First-principles data

formula	system	method	remark	result
aqueous-phase Al–O bond scission in the Al$_{2}$O$_{3}$ cluster model Al(OH)$_{2}$(H$_{2}$O)-OAl(OH)$_{2}$(H$_{2}$O) by HO$_{2}$⁻ without O–O cleavage in the anion	microsolvated by 3 extra waters, 1 mol/L etchant, metal binds the entering ligand first	ωB97M-V/C-PCM//B3LYP-D4	this method missed its lab check; the change with temperature is unreliable; the metal has fewer neighbors than in many solids, so may react far more easily than its film; the metal may hold too few waters; ωB97M-V's barriers on metals are below measured ones; forms with a further bridge, which can be much lower, were left out	log10 of the Eyring rate per bond in s⁻¹ (80 °C, 1 mol/L of etchant) 4.4
aqueous cleavage of the B-N bond of B(OH)2-NHB(NH2)2 (a cluster model of boron nitride) by OH⁻	with 3 extra explicit water molecules and 1 M etchant, via an associative route	PBE0-D3(BJ)/SMD//B3LYP-D4	this method missed its lab check; the change with temperature is unreliable	log10 of the Eyring rate per bond in s⁻¹ (80 °C, 1 mol/L of etchant) 1.8
the aqueous cleavage of the Si-Si bond of SiH2(SiH3)-SiH3 (a cluster model of silicon) by OH⁻	3 further explicit waters, etchant at 1 mol/L, associative path	PBE0-D3(BJ)/SMD//B3LYP-D4	this method missed its lab check; the change with temperature is unreliable	log10 of the Eyring rate per bond in s⁻¹ (80 °C, 1 mol/L of etchant) 2.8
the aqueous cleavage of the Si-C bond of Si(CH3)3-CH3 (a cluster model of a low-k organosilicate) by acid hydrolysis with H3O⁺	3 further explicit waters, etchant at 1 mol/L, dissociative path	DLPNO-CCSD(T)/CBS//B3LYP-D4 plus ωB97M-V/SMD solvation	this method missed its lab check; the change with temperature is unreliable; probably too high, as the hydronium must stay beside the bond	log10 of the Eyring rate per bond in s⁻¹ (80 °C, 1 mol/L of etchant) -13.1; log10 of the Eyring rate per bond in s⁻¹ (160 °C, 1 mol/L of etchant) -9.8
hydrolysis of the Si–N bond in the silicon nitride cluster model SiF$_{3}$-NH$_{2}$ by water in aqueous solution	associative pathway in pure water, 3 extra explicit H2O	PBE0-D3(BJ)/SMD//B3LYP-D4	this method missed its lab check; the change with temperature is unreliable; ωB97M-V's Si-N barriers are far below those from measured etch rates	log10 of the Eyring rate per bond in s⁻¹ (80 °C, in pure water) 7.2; log10 of the Eyring rate per bond in s⁻¹ (160 °C, in pure water) 8.1
F⁻ attack in aqueous solution that breaks the Si–Si bond of Si(OH)$_{2}$-Si on a (100)-type edge of a ten-atom silicon cage passivated with hydrogen	with 3 extra explicit water molecules and 1 M etchant, via an associative route	LC-ωPBE-D3(BJ)/SMD//B3LYP-D4	this method missed its lab check; the change with temperature is unreliable	log10 of the Eyring rate per bond in s⁻¹ (80 °C, 1 mol/L of etchant) 3.2
aqueous cleavage of the As-O bond of As(OH)2-OAs(OH)2 (a cluster model of the native oxide of a III-V compound of As) by acid hydrolysis with H3O⁺	with 3 extra explicit water molecules and 1 M etchant, via an associative route	r2SCAN-D4/SMD//B3LYP-D4	this method missed its lab check; the change with temperature is unreliable; probably too high, as the hydronium must stay beside the bond	log10 of the Eyring rate per bond in s⁻¹ (80 °C, 1 mol/L of etchant) 2.7; log10 of the Eyring rate per bond in s⁻¹ (160 °C, 1 mol/L of etchant) 2.9
SiH$_{2}$(OH)-SnH$_{3}$ + HO$_{2}$⁻ reaction in aqueous solution (Si–Sn bond oxidation, SiGeSn cluster model)	with 3 extra water molecules treated explicitly, 1 mol L⁻¹ etchant, oxidation via a multistep mechanism	r2SCAN-D4/SMD//B3LYP-D4	this method missed its lab check; the change with temperature is unreliable	log10 of the Eyring rate per bond in s⁻¹ (80 °C, 1 mol/L of etchant) 7.4